First-principles data

SnGe3SSe3 [Pm], neutral Sn-on-Se antisite (next to 3 Ge), 32-atom cell, from the pure elements by PBE+rVV10L (remark: doubtful: it includes the strain energy of another functional's geometry) => defect formation enthalpy ΔH_f 1.86 eV
Co2Cu [P-3m1], Ni incorporated on the Co sublattice, 1 out of 18 by DFT-PBEsol => lattice parameter a 2.464 Å, lattice parameter c 6.104 Å, mean distance between the dopant and its 12 nearest neighbours 2.465 Å, change in average atomic volume 0.110 %
Pb5SSe2Te2 [R3m], (010) surface, 6.6 Å film by DFT-PBE => ionization energy 4.51 eV
In3Al2BN6 [P31m] by DFT-PBEsol (remark: doubtful: it includes the strain energy of another functional's geometry) => energy relative to the composition-weighted average of InAlN2 and InBN2 in their P3m1 forms -7.655 meV per atom